aminated monoclinic HfO₂(001) with bridging NH₂ and OH densities of 3.8 and 3.8 nm⁻², etch step *Hf + *NH2 + HBr(g) → *Hf-Br + NH3(g) (HBr turning NH2 into NH3), 1.06 nm² surface cell / r2SCAN+rVV10 (remark: not checked against measurements; the surface is metastable, as it has a lower form) / reaction energy (from the separated reactants to the separated products): -0.26 eV / reaction energy (from the separated reactants to the separated products, at the best site found): -0.53 eV / reaction energy (from the separated reactants to the adsorbed products, before desorption): -1.50 eV
the reaction CH3CH(CH3)NC(CH3)N* → CH3C(CH3)NC(CH3)N* + H* on Cu(111) / RPBE//rev-vdW-DF2 (remark: not checked against measurements) / reaction energy (each species adsorbed separately): 0.26 eV